DFT results

When MgTiRhIn (space group F-43m) is calculated with MS1, the average electron effective mass is 1.21 mₑ.

We ran LDA on Cs4KCuO2Se (space group P4/mmm) and found that its average electron effective mass is 0.44 mₑ.

When Hf2SnSSe5 (space group P3m1) is calculated with OFR2, the average electron effective mass is 0.45 mₑ.

We ran GGA-PBEsol on LiIrTe2 (space group P63/mmc) (remark: doubtful: the gap is so narrow that the bands may be inverted) and found that its average electron effective mass is 0.48 mₑ.

When ordered Cs2Si0.5Ge0.5S3 (space group Cm) is calculated with GGA-PBEsol (remark: doubtful), the average electron effective mass is 1.84 mₑ.

We ran AM05 on MgHgSi2As4 (space group I-4) and found that its average electron effective mass is 0.07 mₑ.

When CsPbSb (space group P63mc) is calculated with LAK, the average electron effective mass is 0.37 mₑ.

We ran rev-vdW-DF2 on LiBaSb (space group P-6m2) and found that its average electron effective mass is 0.13 mₑ.